Calculated properties

| Compound | Symmetry | System | Theory | Remark | Result |
|---|---|---|---|---|---|
| thermal ALD of TaN on N-terminated ε-TaN(10-11) from TaF5, then (CH3)2NNH2 | - | doses: 10 Pa for 2 s then 100 Pa for 10 s, with 5 s purges | a mean-field microkinetic model on optB88-vdW//rev-vdW-DF2 (worse than guessing on published processes) | this model missed its lab check; the model lacks some of a nitride's states, so a lack of growth may be false; no growth of TaN; that may be false, as this functional puts deposition too far uphill | net N GPC at 100 °C 0.00 atoms/nm²; net Ta GPC at 100 °C 0.00 atoms/nm² |
| amorphous InGaO_x (In/Ga = 1/5) | - | Ga atom (bonded to 4 O; 3.47 Å from the defect) at interstitial H (charge -1; as a hydroxyl; nearest metals In at 2.5 Å, Ga at 2.6 Å, Ga at 2.6 Å, In at 3.0 Å and Ga at 3.2 Å) | LAK on r2SCAN geometries | such values missed their lab check; a learned potential made the glass; metals trap two of the electrons, and in HSE06 such forms are almost never as stable as charge +1; the sign means little, as η is near 1 | quadrupole interaction constant C_Q of the ⁷¹Ga nucleus -14.6 MHz |
| bare Ir(111) | - | surface Ir atom (bonded to 9 Ir, and to Cl of the adsorbate; level with the adsorbate-free surface's top heavy atom; one of 5 alike) beside the adsorbed product of the step MoCl5 → MoCl4* + Cl*, coverage 0.98 per nm² | r2SCAN ΔSCF on r2SCAN+rVV10 geometries | its lab check passed, but had no case like this; the product may have lower forms | Ir 4f7/2 binding energy (referenced to the Fermi level, calibrated to one measured line) 60.47 eV; XPS chemical shift of Ir 4f7/2 from the substrate component -0.34 eV; Ir 4f7/2 XPS shift due to initial-state effects, measured from the substrate's own peak -0.32 eV; final-state term of ΔEB(Ir 4f7/2) relative to the substrate peak -0.02 eV |
| substitutional O on the site of a threefold N with three Ga neighbours, near the interface between HfO2 and GaN(0001) | - | 1.3 Å deep in GaN, interface 2, N-face (000-1) GaN/HfO2 | HISS | one site in one model; shallow levels aren't counted | sole stable charge state within the GaN band gap 0.00 e |
| gas-phase formation of In(OH)3 and CH4 from In(CH3)(OH)2 and H2O by protonolysis | - | - | PW6B95-D3(BJ)//ωB97X-D3(BJ) | the same calculation in ωB97M-V missed its lab check on activation energies | enthalpic barrier at 298 K from infinitely separated reactants along the singlet reaction path 81.0 kJ mol⁻¹ |
| reaction Zr(CH3O)(MeCp)2* → Zr(MeCp)2* + CH3O* on Si-terminated ZrSi2(021) (axes c < a < b) | - | - | rev-vdW-DF2 | this method missed its lab check; the barrier may be far too high, as the top wasn't joined to the reactant; no saddle, as the path falls straight to the products | energy barrier of the proposed pathway from the adsorbed reactant 0.88 eV |
| wurtzite-phase Zn0.67Mg0.33O (0001) layer between two grounded Mo-terminated MoN (0001) contacts | - | 8 cation planes thick, ordered alloy with zigzag chains of the rarer cation, NiAs-type MoN strained to fit the film, single domain | LDA on r2SCAN+rVV10 geometries | not checked against measurements; an interface reacted; carriers spilled into the film in r2SCAN+rVV10, so barriers and fields reflect a pinned band edge, not the interface | electric field across the film thickness (negative when opposing the polarisation) -2.0 MV/cm |
| added Tl atom in a-Al2O3 | - | average of the lowest-energy sites of the cells | HSE06 on r2SCAN geometries | not checked against measurements; a learned potential made the glass; charge or spin leaves the guest in some cells; an electronic state is unsure | trap level Et − Ev (+1/0) 4.89 eV |
| SnF4 (001) | - | ligand transfer F* + BCl3 → Cl* + BFCl2, which hands Cl to a top Sn atom (originally bonded to 6 F; already with 1 Cl in place of as many F), 1.65 nm² slab cell | r2SCAN+rVV10 | this method missed its lab check on barriers; the product has a lower form | highest overall barrier between any state and a later state, with the desorption step counted 1.36 eV |
| monoclinic zirconium dioxide | - | Ta-O pair (Ta_{Zr}–O_{i}), lowest-energy configuration for each charge state | DD-r2SCAN | not checked against measurements | lowest principal value of the force dipole tensor at defect charge q = -1, Fermi level at the top of the valence band (positive when it dilates the crystal) -8.1 eV; intermediate principal double-force moment of the defect (elastic dipole, positive = expansive), charge -1, Fermi level at the top of the valence band -5.8 eV; P_max(q = -1, EF = E_VBM), largest eigenvalue of the elastic dipole tensor (positive = expansion) 3.4 eV |
| vanadium aluminum carbide (V2AlC) | P63/mmc | Zn interstitial migration | optB86b-vdW on r2SCAN geometries | not checked against measurements | Em in the (001) plane 0.42 eV; upper limit on the migration energy for diffusion in all three dimensions 6.80 eV; highest saddle-point energy along the Zn diffusion path relative to bulk Zn 3.11 eV |
| sixth transition state in the aqueous cleavage of the Si-N bond of Si(NHSiH3)(NH2)2-NHSiH3 (a cluster model of silicon nitride) by H2F3⁻ | - | 3 further explicit waters, etchant at 1 mol/L, associative path; at this point: Si-N breaks | ωB97M-V/SMD//B3LYP-D4 | - | Si(central)–N(leaving) Wiberg index 0.17; intrinsic atomic orbital (IAO) charge on the Si center 1.81 e; IAO-derived partial atomic charge on the N being displaced -0.97 e |
| β-silicon nitride | P63/m | vacancy-H pair (Vac_{N}–H_{i}), 3-fold Si-coordinated N site, mean distance 1.73 Å, total magnetic moment 1 μB for q = +1 and 0 μB for q = 0, metastable configuration for q = 0 | DFT-r2SCAN | one charge is never the lowest (negative U) | offset ΔQ of the potential energy curve minima for charge states +1 and 0 2.64 amu^½ Å; ΔR_max between charge states +1 and 0 0.28 Å |
| the reactant complex of the gas-phase protolysis Hf(CH3O)(OH)3 + H2O → Hf(OH)4 + CH3OH | - | singlet | ωB97M-V//ωB97X-D3(BJ) | not checked against measurements | relative enthalpy ΔH at 298 K (isolated reactants taken as zero) -50.3 kJ mol⁻¹ |
| formation of GeH2ClSiCl3 from SiCl4 and GeH2 via gas-phase insertion | - | - | transition-state theory with Eckart tunneling on PBE0-D3(BJ)//ωB97X-D3(BJ) | the same calculation in ωB97M-V missed its lab check on rates; may be far slower at low pressure | log10 of the high-pressure-limit rate constant (cm³ molecule⁻¹ s⁻¹) at 100 °C -13.2; log10 of the high-pressure-limit rate constant (cm³ molecule⁻¹ s⁻¹) at 200 °C -13.2; log10 of the high-pressure-limit rate constant (cm³ molecule⁻¹ s⁻¹) at 300 °C -13.2; log10 of the high-pressure-limit rate constant (cm³ molecule⁻¹ s⁻¹) at 400 °C -13.2 |
| ordered AlSb0.5As0.5 | P-4m2 | Cu at the Al position (Cu_{Al}), alloy with ordered site occupancies | DD-RSH-CAM | this method missed its lab check on levels | ZPL of the conduction-band-to-defect transition (initial charge state -1) 0.44 eV; reorganisation energy λ for electron capture by a centre of charge -1 0.16 eV; average vibrational quantum for electron capture by a centre of charge -1 34 meV; lower-bound estimate of the Huang–Rhys parameter S for electron trapping in charge state -1 4.9; classical barrier for electron capture by multiphonon emission at a center of charge -1 0.11 eV; vertical emission energy for radiative electron capture by the -1 state 0.27 eV |